[r2SCAN+SOC] Sr2Au2Sb (P4/mbm): mean atomic volume = 28 A^3/atom
[MACE-MPA-0 (machine-learned potential)] La₆NO₅ (C2/m, no. 12) (remark: without LO-TO splitting): highest optical phonon frequency at Γ = 320 cm⁻¹
[r2SCAN meta-GGA] Y₂Ni₃TiGe₄ (C222, no. 21), substitutional silicon impurity at the germanium site (Si_Ge) (site 1 of 3), 1 in every 12 substituted: near-Fermi-level density of states (DOS, window half-width ≈ 0.4 eV) = 0.449 states/eV per atom
[r2SCAN meta-GGA] La₂Pd₂Au₃ (C2/m, no. 12): unit-cell edge length a = 10.07 Å, cell length b = 4.398 Å, cell length c = 7.282 Å, volumetric mass density = 11.83 g/cc, ⟨dNN⟩ = 2.864 Å, ∠(a, c) of the conventional cell = 109.8 °
[PET-OMat-S (machine-learned potential)] Ga2Al5As7 (R3m), neutral Al vacancy (site 4 of 5), 42-atom cell, from the pure elements: defect formation energy = 3.8 eV
[r2SCAN meta-GGA] Ta₃NbW₈ (P3m1, no. 156), neutral tantalum-site vacancy (V_Ta) (next to 1 Nb and 7 W), 36-site supercell: near-Fermi-level density of states (DOS, window half-width ≈ 0.4 eV) = 0.517 states/eV per atom
[r2SCAN meta-GGA] aluminum arsenide (P4₂/mnm, no. 136), substitutional tin impurity at the arsenic site (Sn_As), 1 in every 16 substituted: unit-cell edge length a = 6.917 Å, cell length c = 4.071 Å, avg. dopant–NN distance (4 neighbors) = 2.621 Å, volume change per atom = 1.677 %
[DFT (PBEsol)] Al₆PAs₃Sb₂ (P3m1, no. 156), neutral aluminum-site vacancy (V_Al) (site 5 of 6), 48-site supercell (remark: doubtful): total spin moment per cell = 0.323 Bohr magnetons, largest atomic spin magnetic moment = 0.022 Bohr magnetons